aqueous reaction of H₃PO₄ plus H₃O⁺ with B(OH)₂-OSi(OH)₃ (a cluster representing borosilicate glass) that breaks the B-O bond, reactants plus 3 explicit H2O, preformed etchant complex conc. 1 M, associative mechanism / r2SCAN-D4/SMD//B3LYP-D4 (remark: this method missed its lab check) / ΔG(separated reactants → reactant complex) at 25 °C: 5.2 kJ mol⁻¹ / free energy of the B–O bond-forming transition state TS1 relative to the isolated reactants at 25 °C: 39.3 kJ mol⁻¹ / G(first intermediate, adduct) − G(separated reactants) at 25 °C: 24.1 kJ mol⁻¹ / G(INT2, adduct) − G(separated reactants) at 25 °C: 47.8 kJ mol⁻¹ / relative Gibbs energy of the post-reaction complex (25 °C, separated reactants as zero): 24.2 kJ mol⁻¹
gas-phase ligand exchange Ni(CH2CHCH2)Cp + SiH3N(CH3)2 → Ni(N(CH3)2)Cp + SiH3CH2CHCH2 / transition-state theory with Eckart tunneling on r2SCAN-D4//ωB97X-D3(BJ) (remark: not checked against measurements; needs a change of spin, so may be far slower) / decadic logarithm of the infinite-pressure rate coefficient in cm³ s⁻¹ molecule⁻¹ for the triplet route at 100 °C: -35.5 / decadic logarithm of the infinite-pressure rate coefficient in cm³ s⁻¹ molecule⁻¹ for the triplet route at 200 °C: -31.3 / decadic logarithm of the infinite-pressure rate coefficient in cm³ s⁻¹ molecule⁻¹ for the triplet route at 300 °C: -28.5 / decadic logarithm of the infinite-pressure rate coefficient in cm³ s⁻¹ molecule⁻¹ for the triplet route at 400 °C: -26.5
yttrium-doped wurtzite Al₀.₆₇Sc₀.₃₃N (16.7% of cation sites), (0001) monodomain film, in-plane biaxial strain -3%, a single quasi-random Al₂₄Sc₁₆Y₈N₄₈ configuration / DFT (r2SCAN) (remark: not checked against measurements) / piezoelectric tensor element e33: 1.90 C/m2 / piezoelectric tensor element e31: -0.79 C/m2 / piezoelectric tensor element e15: -0.49 C/m2 / e31,f: -1.92 C/m2
dissociative ionization of gaseous TaF₅(C₂H₄) by electron impact to give TaF₅ + C₂H₄⁺ + 2 e⁻ / r2SCAN-D4//ωB97X-D3(BJ) (remark: not checked against measurements) / 0 K thermochemical threshold energy: 10.60 eV
HfI₄ adsorbed on bare TiSi₂(001), Strukturbericht type C54, 0.64 intact molecules per nm² / r2SCAN+rVV10 (remark: the thin slab distorts; the surface is metastable, as it has a lower form) / Bader charge on the adsorbate (net, positive for electron loss): -0.76 e / work function change upon adsorption: 0.35 eV
Al at the Σ11 (332)[11̄0] STGB in bcc Mo, Mo substitutional site, 2.5 Å off the boundary plane, 1 solute/0.93 nm² / DFT (r2SCAN) (remark: this method missed its lab check) / E_seg relative to a substitutional site in bulk Mo (negative if bound): -0.05 eV
the gas-phase dissociative electron attachment e⁻ + WF3 → WF2⁻ + F / PBE0-D3(BJ)//ωB97X-D3(BJ) (remark: not checked against measurements; a ground state's spin is unsure) / 0 K thermochemical threshold energy: 4.36 eV
5-layer stack of MoS2 in AbA CaC BcB CaC AbA stacking, stacking listed bottom to top, anions in uppercase / rev-vdW-DF2 with spin-orbit coupling (remark: not checked against measurements) / E_v(Γ) vs. top-surface vacuum level: -5.596 eV / proportion of the valence-band-edge state localised in layer 1 from the bottom: 8 % / proportion of the valence-band-edge state localised in layer 2 from the bottom: 27 % / proportion of the valence-band-edge state localised in layer 3 from the bottom: 30 % / proportion of the valence-band-edge state localised in layer 4 from the bottom: 27 % / proportion of the valence-band-edge state localised in layer 5 from the bottom: 8 %
Zr-doped SrTiO₃ perovskite (1 Zr replacing Ti per 4 f.u.), epitaxial (001) film, -3% in-plane biaxial strain, P4 symmetry, axes a_pc ≤ b_pc / r2SCAN+rVV10 (remark: not checked against measurements; for one orientation of the dopants) / a-axis lattice constant: 3.834 angstrom / unit cell parameter b: 3.834 angstrom / c-axis lattice constant: 4.084 angstrom / cell volume divided by the number of formula units: 60.04 Å3 / ⟨B–X–B⟩ angle (B = octahedral cation, X = bridging anion): 166.6 °
low quartz (O₂Si), As_Si, defect charge 0, electron spin 1/2, point symmetry ~C2 / DD-PBE0 on HSE06 geometries (remark: this charge is never the stable one) / combined contribution of all arsenic atoms to the net spin magnetisation: 0.41 electrons / combined contribution of all oxygen atoms to the net spin magnetisation: 0.58 electrons / combined contribution of all silicon atoms to the net spin magnetisation: 0.01 electrons
gaseous Si(OH)3(OEt), name: ethoxytrihydroxysilane / CCSD(T)//ωB97X-D3(BJ) (remark: not checked against measurements) / vertical IE: 10.86 eV / adiabatic ionization energy (AIE): 9.87 eV
bixbyite In₂O₃, Fᵢ-Ge_In associate, charge +1, spin 1/2, on the In site with 6 O at a mean 2.18 Å, about C1 symmetry, nucleus: O with 1 Ge at 2.00 Å and 3 In at 2.21 to 2.28 Å, 2.38 Å from the atom with the most spin / hybrid DFT (HSE06) (remark: a lower, rearranged state exists) / smallest-magnitude principal value of the ¹⁷O hyperfine tensor: -4.07 MHz / ¹⁷O principal hyperfine coupling constant (middle by magnitude): -4.37 MHz / ¹⁷O principal hyperfine coupling constant (largest in magnitude): -73.6 MHz / core-polarization contribution to the ¹⁷O isotropic hyperfine coupling constant: 19.7 MHz
gas-phase ion-pair formation e⁻ + SiCpMe3 → SiMe3⁺ + Cp⁻ + e⁻ / r2SCAN-D4//ωB97X-D3(BJ) (remark: not checked against measurements) / 0 K thermochemical threshold energy: 7.57 eV
orthorhombic Rh₂Si in No. 62, off-stoichiometric, +0.2 at.% Si / RPBE + transition-state theory with r2SCAN vibrations (remark: the same calculation in r2SCAN missed its lab check on diffusion in compounds; a lower path may exist) / local Arrhenius slope −k_B ∂ln D/∂(1/T) at 300 °C for net-transport, non-tracer D of whole formula units along c: 1.87 eV / log10[D_f.u. (cm² s⁻¹)] for net mass transport, not tracer diffusion, at 100 °C, ∥ c: -27.9 / log10[D_f.u. (cm² s⁻¹)] for net mass transport, not tracer diffusion, at 300 °C, ∥ c: -19.1 / log10[D_f.u. (cm² s⁻¹)] for net mass transport, not tracer diffusion, at 400 °C, ∥ c: -16.6
pristine (111) facet of Cu, ordered monolayer of the phosphonic acid C12H11O3P (R-PO(OH)2 → RPO3H* + ½ H2, R = biphenyl-4-yl) / rev-vdW-DF2 (remark: not checked against measurements; a small difference, which magnifies errors) / differential reaction energy per molecule from 3.64 to 4.55 molecules/nm² (negative = favorable): -1.5 eV / differential reaction energy per molecule from 4.55 to 5.21 molecules/nm² (negative = favorable): 3.2 eV
otherwise clean Ge(001)-2x1 strained in plane by +1.5%, reaction H* + H* → H2(g) (recombinative desorption) at neighbouring atoms of two dimers in one row (Ge-H and Ge-H), A = 2.64 nm² per surface cell / HSE06-D3(BJ)//r2SCAN+rVV10 (remark: not checked against measurements) / E_rxn to fully separated products: 0.98 eV / E_rxn, adsorbed final state, no desorption: 0.89 eV / desorption energy E_des (gaseous product): 0.09 eV
Si dangling bond back-bonded to three Si atoms near the HfSiO₄/Si(001) interface, 0.6 Å into the Si from interface 1, the upper (001) face of Si against HfSiO4, total charge 0, reaction: Si• + H2 → Si-H + H / LC-ωPBE + transition-state theory with a kT/h prefactor (remark: one path at one site in one model; the released atom ends up bonded, not free; the same calculation in HSE06 missed its lab check) / log10(k_f/s⁻¹) with zero-point energy correction at 125 °C: 1.7 / log10(k_f/s⁻¹) with zero-point energy correction at 400 °C: 6.5
copper–silver neutral-atom pair in isolation, lowest electronic state found, relative to the separated-atom limit / scalar-relativistic r2SCAN (remark: not checked against measurements) / potential energy of interaction with the atoms 0.7 Å apart: 608.6 eV / potential energy of interaction with the atoms 0.8 Å apart: 364.9 eV / potential energy of interaction with the atoms 0.9 Å apart: 227.8 eV / potential energy of interaction with the atoms 1 Å apart: 144.3 eV / potential energy of interaction with the atoms 1.1 Å apart: 91.62 eV / potential energy of interaction with the atoms 1.2 Å apart: 57.84 eV
diamond cubic Si, Re_Si, charge 0, spin 1/2, about D2d symmetry, nucleus: Si with 4 Si at 2.35 to 2.36 Å, 4.51 Å from the atom with the most spin, mean of 8 alike / PBEsol on HSE06 geometries (remark: another electronic state than HSE06's; not a gapped ground state in this method; the isotropic part lacks core polarization) / isotropic part of the ²⁹Si hyperfine tensor: 0.11 MHz / ²⁹Si anisotropic hyperfine parameter b (with A∥ = a + 2b): 0.08 MHz
a-In-Zn-O (cation ratio In:Zn = 1:3), O atom (neighbours Zn at 1.97 Å (which has 4 O), Zn at 1.99 Å (4 O), Zn at 1.99 Å (4 O), In at 2.16 Å (5 O)), non-defective cell, melt-quench realization 1 / r2SCAN ΔSCF (remark: not checked against measurements; a learned potential made the glass) / ΔBE(O 1s) relative to the O mean in the defect-free film: 0.48 eV
decomposition of surface-bound CH₃N to surface-bound CH₂N and hydrogen adatom on Ir(111) / r2SCAN+rVV10//rev-vdW-DF2 (remark: not checked against measurements) / energy of reaction with all species adsorbed separately: 0.03 eV
reaction HF + Zn(OH)(OZn(OH)(H₂O)₂)(H₂O)₂ → ZnF(OH)(H₂O)₂ + Zn(OH)₂(H₂O)₂ in water, undissociated species, c = 1 mol/L, pure H2O as implicit solvent only / DLPNO-CCSD(T)/CBS//B3LYP-D4 plus ωB97M-V/SMD solvation (remark: checked against only a few measurements; the continuum hydrates HF too weakly) / reaction Gibbs energy Δ_rG at 25 °C: -6.8 kJ mol⁻¹
trigonal Te, Niᵢ, best-case growth conditions for incorporation, μ_Ni = -0.73 eV with the elemental standard state as zero / r2SCAN+rVV10 with HSE06 band edges (remark: an unsure finite-size correction; a lower state may be missing; the defect may not keep this charge in a larger cell; not checked against measurements) / E_f(q = +2, E_F = E_VBM): 1.69 eV
amorphous 1:1:2 indium-gallium-zinc oxide, O atom (bonded to 1 In and 3 Zn at 1.90 to 2.07 Å), non-defective cell, melt-quench realization 4 / HSE06 on r2SCAN geometries (remark: such values missed their lab check; a learned potential made the glass) / C_Q (e²qQ/h) of ¹⁷O: -3.72 MHz
aqueous conversion of [SnCl(H2O)3]⁺ (seesaw, singlet) to [SnCl(H2O)4]⁺ (square pyramidal, singlet), balanced with H2O(l) / ωB97M-V/SMD//B3LYP-D4 with no outer waters (remark: not checked against measurements) / standard Gibbs energy change at 25 °C: 12.1 kJ mol⁻¹
reaction C2* → 2 C* on Ni-terminated δ-Ni2Si(100) (axes b < a < c) / optB88-vdW//rev-vdW-DF2 (remark: not checked against measurements) / energy of reaction with all species adsorbed separately: 1.23 eV
orthorhombic N₂OSi₂ in No. 36, Hᵢ-Al_Si associate, charge +1, spin 1/2, about C1 symmetry, nucleus: Si with 1 O at 1.61 Å and 3 N at 1.70 to 1.77 Å, 1.77 Å from the atom with the most spin / hybrid DFT (HSE06) (remark: the isotropic part lacks core polarization) / isotropic part of the ²⁹Si hyperfine tensor: 26.1 MHz / ²⁹Si anisotropic hyperfine parameter b (with A∥ = a + 2b): 0.38 MHz
glassy InGaZnO₄, O atom (bonded to 2 In and 1 Zn; 3.11 Å from the defect) at interstitial H (charge +1; as a hydroxyl; nearest metals Zn at 2.4 Å, Zn at 2.5 Å, Zn at 2.5 Å, In at 2.7 Å and Ga at 2.9 Å) / HSE06 on r2SCAN geometries (remark: such values missed their lab check; a learned potential made the glass) / C_Q (e²qQ/h) of ¹⁷O: 5.27 MHz
the gas-phase ion-pair formation e⁻ + WHCl2 → WCl2⁺ + H⁻ + e⁻ / ωB97M-V//ωB97X-D3(BJ) (remark: not checked against measurements) / 0 K thermochemical threshold energy: 10.28 eV
amorphous 2:2:1 indium-gallium-zinc oxide, Ga atom (with a share of the trapped electrons; neighbours O at 1.87, 1.89 and 1.90 Å; nearest metal In at 2.57 Å; 3.64 Å from the defect) at interstitial H (charge -1; as a hydroxyl; nearest metals Ga at 2.3 Å, In at 2.7 Å, Ga at 2.9 Å, In at 2.9 Å and Ga at 2.9 Å) / r2SCAN ΔSCF (remark: not checked against measurements; a learned potential made the glass; metals trap two of the electrons, and in HSE06 such forms are almost never as stable as charge +1; without the cell's charged background, about 0.2 eV higher per unit of positive charge) / ΔBE(Ga 2p) relative to the Ga mean in the defect-free film: -0.65 eV
methylated silica glass (SiCOH) with three Si atoms per methyl group (simulation cell Si₃₀C₁₀O₅₅H₃₀), one HF molecule, at the top of the barrier in one periodic cell's bottleneck, closest contact 2.26 Å between H of the gas and O of the glass, opening centred 2.5 Å from the nearest atom of the undisturbed structure / r2SCAN+rVV10 (remark: the glass is a bond-switching model; a lower path may be missing) / largest harmonic wavenumber of the guest species with the host immobilized: 3950 cm⁻¹ / 2nd highest harmonic frequency from the guest-only partial Hessian: 450 cm⁻¹ / 3rd highest harmonic normal-mode frequency of the gas species with the glass network fixed: 130 cm⁻¹ / 4th highest harmonic eigenfrequency of the guest with the glass immobilised: 80 cm⁻¹ / 5th highest harmonic eigenfrequency of the guest with the glass immobilised: 70 cm⁻¹
D023 Al3Zr(114) / 7 atomic planes of N-terminated rock-salt TiN(111) / D023 Al3Zr(114) junction, bottom electrode first and aligned with the top one, 1:8:1 matched surface cells, up to 3.6% strain, close-packed rows parallel / DFT (r2SCAN) (remark: an idealized interface) / interfacial separation between TiN and the overlying Al₃Zr: 1.19 angstrom / shortest N-Al contact at the top Al₃Zr-on-TiN interface: 1.98 angstrom / shortest N-Zr contact at the top Al₃Zr-on-TiN interface: 2.21 angstrom / shortest Ti-Al contact at the top Al₃Zr-on-TiN interface: 2.95 angstrom / shortest Ti-Zr contact at the top Al₃Zr-on-TiN interface: 3.11 angstrom